## Y6PdBi2 in P-62m, (10-10) surface, 14.5 Å film
r2SCAN results
work function Φ: 3.0 eV

## Ta<sub>3</sub>W<sub>2</sub>Mo<sub>2</sub> in P-1, triclinic, (100) surface plane, 8.1 Å thin film
HSE06 results
average DOS within approximately ±0.2 eV of the Fermi level: 0.607 states/eV per atom

## SrPbCuO2F2 in Cmcm
r2SCAN results
formation energy: -2.2 eV atom⁻¹

## Sb<sub>3</sub>AsS<sub>6</sub> in P2<sub>1</sub>/m, monoclinic
rVV10 results
remark: without LO-TO splitting
highest phonon wavenumber at q = 0 (without LO–TO splitting): 324 1/cm